DFT results

crystal  symmetry  system  functional  remark  formation enthalpy [eV]
HfMoGa6  P4/mmm  neutral Hf-on-Ga antisite (next to 8 Ga and 4 Hf), 32-atom cell, from the pure elements  r2SCAN+SOC  -  1.30
GaTaO4  Pnc2  neutral Ga-on-Ta antisite, 24-atom cell, from the pure elements  GAM  doubtful: it includes the strain energy of another functional's geometry  6.51
Mo6SnSe8  R-3  neutral Mo vacancy, 30-atom cell, from the pure elements  SevenNet-l3i5 (machine-learned potential)  -  1.69
ZrTa2Pt2Se10  P-3m1  neutral Pt vacancy, 45-atom cell, from the pure elements  r2SCAN+D3(BJ)  -  3.53
monoclinic CaNi4Al8  C2/m, #12  neutral aluminum vacancy (14-fold site), 26-atom supercell, referenced to the pure elements  GGA-PBEsol  -  1.95
tetragonal V3Mo2Pd  P4/mmm, #123  neutral molybdenum on the vanadium site (next to 8 Mo and 6 V), 24-atom supercell, referenced to the pure elements  MACE-MPA-0 (machine-learned potential)  -  0.38
orthorhombic Si  P222_1, #17  neutral interstitial hydrogen atom, 72-atom supercell, referenced to the pure elements  SevenNet-l3i5 (machine-learned potential)  -  0.44
trigonal Al2AsSb  P3m1, #156  neutral arsenic vacancy (site 2 of 2), 32-atom supercell, referenced to the pure elements  r2SCAN meta-GGA  -  4.37
monoclinic In3GaAl4Sb8  Pm, #6  neutral interstitial oxygen atom, 32-atom supercell, referenced to the pure elements  GGA-PBEsol  -  -2.21
hexagonal LaInAl  P-6m2, #187  neutral aluminum on the lanthanum site, 36-atom supercell, referenced to the pure elements  r2SCAN meta-GGA  doubtful: it includes the strain energy of another functional's geometry  2.50
rhombohedral LaZnPS  R-3m, #166  neutral zinc on the lanthanum site, 32-atom supercell, referenced to the pure elements  r2SCAN+D3(BJ)  -  4.87
HfIr4Al3  P4/mmm  neutral Hf vacancy, 32-atom cell, from the pure elements  HSE06 hybrid DFT  doubtful: it includes the strain energy of another functional's geometry  3.97